Computed values

Within r2SCAN+rVV10, Bi2Ga2Se3Te3 [R3m, rhombohedral] is found to have a volume of 28.2 Å³/atom.
Ti3Pt4 [I4/mmm, tetragonal] was studied in vdW-DF-cx, where its volume equals 15.6 Å³/atom.
Sc4Ag2TlAl [R-3m] was studied in DFT-PBEsol, where its volume equals 20.2 Å³/atom.
Mo3B4 [Immm, orthorhombic] was studied in HISS+SOC, where its volume equals 9.4 Å³/atom.
RhTi4Al5 [P4/mmm, tetragonal] was studied in DFT-r2SCAN, where its volume equals 15.6 Å³/atom.
Within rVV10, C2H2Cl4 [P21/c] (at 0.5 GPa) is found to have a volume of 16.7 Å³/atom.
Zr8Co2N [C2/m, monoclinic] (+1.2% uniaxial strain along [010]) was studied in SevenNet-0 (machine-learned potential), where its volume equals 19.0 Å³/atom.
In3AlN2As2 [Pmm2, orthorhombic] was studied in DFT-r2SCAN, where its volume equals 19.7 Å³/atom.
Within PET-OMat-S+D3(BJ) (machine-learned potential), Bi2Sb2STe5 [R3m] is found to have a volume of 31.4 Å³/atom.
Cd2Mg3Se5 [I-4m2, tetragonal] was studied in PET-OMat-S+D3(BJ) (machine-learned potential), where its volume equals 27.0 Å³/atom.
WNi2 [Cmcm] (+2% biaxial strain in the (001) plane) was studied in MACE-MPA-0 (machine-learned potential), where its volume equals 12.8 Å³/atom.
Within DFT-PBEsol, CuGaClBr3 [P1, triclinic] is found to have a volume of 28.0 Å³/atom.